Calculated properties

Compound; System; Functional; Remark; Result
CH2 adsorbed on amorphous SiO2 with 4.1 OH per nm²; coverage 0.69 per nm², intact; rev-vdW-DF2//r2SCAN+rVV10; "the same calculation in r2SCAN+rVV10 missed its lab check; one small patch, and a learned potential made the glass; the surface is metastable, as it has a lower form; at best metastable, as a reacted form is lower in r2SCAN+rVV10"; adsorption energy, defined as E(adsorbate/surface) − E(surface) − E(free adsorbate) -0.17 eV
adsorbed F2 on the hydroxylated (-111) surface of monoclinic HfO2, with 2.3 terminal and 2.3 bridging OH groups per nm²; associative (non-dissociative) adsorption at 0.76 nm⁻²; ωB97M-V//r2SCAN+rVV10; "not checked against measurements; at best metastable, as a reacted form is lower in r2SCAN+rVV10"; adsorption energy, defined as E(adsorbate/surface) − E(surface) − E(free adsorbate) 0.02 eV
RuCp2 adsorbed on Si(100)-(2×1), with one OH and one H on each dimer, and every OH on the same side of the row; associative (non-dissociative) adsorption at 0.85 nm⁻²; RPBE-D3//r2SCAN+rVV10; not checked against measurements; adsorption energy, defined as E(adsorbate/surface) − E(surface) − E(free adsorbate) -0.79 eV
AlCl3 precursor or reactant on a fluorinated α-Al2O3(0001) surface with 15.3 bridging fluorine atoms per nm²; associative (non-dissociative) adsorption at 0.73 nm⁻²; r2SCAN+rVV10; "not checked against measurements; counts from the monomer, though the vapour can be largely dimers"; adsorption energy, defined as E(adsorbate/surface) − E(surface) − E(free adsorbate) -0.41 eV
Al(2,4-pentanedionato)(CH3)2 adsorbed on the (321) face of Mo; acac: acetylacetonate; rev-vdW-DF2; "this method missed its lab check; some starts fell apart, so it may be short-lived"; "energy of adsorption (negative = exothermic) -3.59 eV; formation energy ΔEf with respect to solid aluminum and gaseous CH4, H2O and H2 1.08 eV"